Compound  Symmetry  Functional  Shear modulus μ [GPa]  E-modulus [GPa]
samarium copper zinc arsenide (SmCuZnAs₂)  P3m1, No. 156  r2SCAN+U  34  89
Y-Ir-Au-Bi compound Y₂IrAuBi₂  P-4m2, No. 115  r2SCAN+D4  43  112
La2Pd3Cu2  Cmcm  r²SCAN  19  54
indium vanadate (InVO₄)  I4₁/a, No. 88  r²SCAN  44  120
Zr-Co-Rh compound ZrCo₅Rh₄  P4/m, No. 83  r²SCAN  82  217
Ca2 Pb1 Se3 Sn1 Te1  R3m, No. 160  r2SCAN+rVV10  31  78
lanthanum cobalt germanide (LaCoGe)  P4/nmm, No. 129  r²SCAN  34  87
Al8 Co1 Fe4 Ni1 Pd2  I4/mmm, No. 139  r²SCAN  92  228